an Y3PS2(11-20) slab (space group No. 164) (7.8 Å film) was studied in r²SCAN, where its surface energy equals 1.34 J/m2.

A neutral Au-on-In antisite (site 2 of 3) in Pd4AuIn3 (space group P4/mmm) (32-atom cell) was studied in GGA-PBEsol, where its density of states within about 0.4 eV of the Fermi level equals 0.366 states/eV per atom.

Within GGA-PBEsol, a La5PAs4(100) slab (space group No. 71) (8.6 Å film) is found to have a mean distance to the nearest neighbour of 2.891 Å, a distance between the film's outermost nuclei of 6.307 Å and a shortest distance between two atoms of 2.831 Å.

a Ru6Pt(0001) slab (space group No. 166) (15.4 Å film) was studied in HSE, where its density of states within about 0.2 eV of the Fermi level equals 0.836 states/eV per atom.

Within r²SCAN, Nb5Ir4Zn (space group No. 123) is found to have a density of states within about 0.4 eV of the Fermi level of 0.760 states/eV per atom.

A S-for-I substitution in a sheet of strontium hydride iodide (1 in 8) was studied in HSE (remark: doubtful), where its ionization potential equals 7.21 eV.

Within r2SCAN+D3(BJ), As substituting for Sb in Mg2InSbN4 (space group Pmn21) (1 in 4) is found to have a substitution energy of -0.53 eV.

A neutral Au-on-Ag antisite in La3Au2Ag3 (space group No. 189) (24-atom cell) was studied in HSE, where its density of states within about 0.4 eV of the Fermi level equals 0.606 states/eV per atom.

Within GGA-PBEsol, a PbCl2-type europium dichloride(010) slab (8.8 Å film) is found to have a mean distance to the nearest neighbour of 2.838 Å, a distance between the film's outermost nuclei of 9.681 Å and a shortest distance between two atoms of 2.838 Å.

The (100) surface of TaNb2Mo3 (space group Pmma) (9.1 Å film) was studied in r²SCAN, where its mean distance to the nearest neighbour equals 2.722 Å, its distance between the film's outermost nuclei equals 6.985 Å and its shortest distance between two atoms equals 2.680 Å.

Within vdW-DF-C09, a 2D sheet of MgMoF6 (space group No. 12) (1 layer) is found to have a cleavage energy of 0.40 J/m2.

Within SCAN+rVV10, Pt substituting for Fe in spinel MnFe2O4 (space group Fd-3m) (1 in 8) is found to have a density of states within about 0.4 eV of the Fermi level of 0.360 states/eV per atom, a spin polarisation near the Fermi level of -33.40 %, a net spin moment of the cell of 53.99 μB and a largest spin moment on one atom of 4.523 μB.

Within HSE, a Zr2NiAsP(11-20) slab (space group No. 194) (7.6 Å film) (remark: doubtful: it includes the strain energy of another functional's geometry) is found to have a surface energy of 1.90 J/m2.

A neutral La interstitial in La10Sn4O3 (space group No. 139) (34-atom cell, from the pure elements) was studied in r2SCAN+SOC (remark: doubtful: it includes the strain energy of another functional's geometry), where its formation energy equals 0.57 eV.

Within r2SCAN+rVV10, a N-for-S substitution (site 2 of 3) in Sn4Ge4S3Se5 (space group No. 6) (1 in 6) is found to have a lattice constant a of 9.058 Å, a lattice constant b of 3.845 Å, a lattice constant c of 10.99 Å, a mean distance from the doped site to its 3 nearest neighbours of 1.996 Å and a change in volume per atom of -2.232 %.

Within HSE06+D3, HfS2Br2 (space group No. 12) is found to have a mean spacing of the layers of 6.666 Å.

a Ti4NbGa3(100) slab (space group No. 140) (10.1 Å film) was studied in r2SCAN+D3(BJ)-ATM, where its magnetic moment equals 0.48 μB/atom.

Within optB88-vdW, a neutral Si-on-Sn antisite in Ti4SnSiN2 (space group P-6m2) (32-atom cell) is found to have a density of states within about 0.4 eV of the Fermi level of 0.573 states/eV per atom.

Within r²SCAN, the (10-10) surface of Pd6SnTe2 (space group P-62m) (6.4 Å film) is found to have a density of states within about 0.2 eV of the Fermi level of 0.484 states/eV per atom.

A neutral Ir interstitial in SrNbIr2Al (space group No. 119) (25-atom cell, from the pure elements) was studied in PET-OMat-S (machine-learned potential), where its formation energy equals 2.01 eV.

Within LDA, an YCu2Si2(100) slab (space group No. 139) (7.9 Å film) (remark: doubtful: it includes the strain energy of another functional's geometry) is found to have a surface energy of 1.94 J/m2.

Within GGA-PBEsol, a Ti-for-Ca substitution in ilmenite-type calcium tin oxide (1 in 8) (remark: doubtful: the moment doesn't fit the electron count, so bands are partly filled on this k-mesh) is found to have a net spin moment of the cell of 1.475 μB and a largest spin moment on one atom of 0.822 μB.

In substituting for Au in MgYAu2 (space group Fm-3m) (1 in 16) was studied in r²SCAN, where its lattice constant a equals 6.919 Å, its mean distance from the doped site to its 8 nearest neighbours equals 3.078 Å and its change in volume per atom equals 1.038 %.

Within r2SCAN+rVV10, a TlCuBiCl6(100) slab (space group No. 5) (10.4 Å film) (remark: doubtful: it includes the strain energy of another functional's geometry) is found to have a surface energy of 0.23 J/m2.

The (100) surface of RbLiCl2 (space group P4/nmm) (9.4 Å film) was studied in HSE12s, where its calculated smallest direct gap equals 6.252 eV.

Within HSE, La2RhPt3Si4 (space group No. 115) is found to have a bulk modulus of 159 GPa.

Within r²SCAN, a Co5GaAl4(110) slab (space group No. 123) (8.0 Å film) is found to have a work function of 4.93 eV.

Within r²SCAN, RuCo3Ni3 (space group I4mm) is found to have a lattice constant a of 2.502 Å, a lattice constant c of 24.89 Å, a density of 9.674 g/cm³, a mean distance to the nearest neighbour of 2.471 Å and a mean distance from Ru to its 12 nearest neighbours of 2.565 Å.

Ir5CoAl4 (space group No. 123) was studied in r²SCAN (remark: without LO-TO splitting), where its highest zone-center phonon equals 443 cm-1.

A neutral Ta monovacancy (site 2 of 2) in TiTa2Nb3C3 (space group No. 146) (36-atom cell, from the pure elements) was studied in GGA-PBEsol, where its formation energy equals 5.43 eV.

Within rev-vdW-DF2, Ca2PtNiN (space group No. 123) is found to have a density of states within about 0.4 eV of the Fermi level of 0.393 states/eV per atom.

Within LDA, a Ba2Sr2P2O(100) slab (space group No. 139) (7.2 Å film) is found to have a work function of 2.90 eV.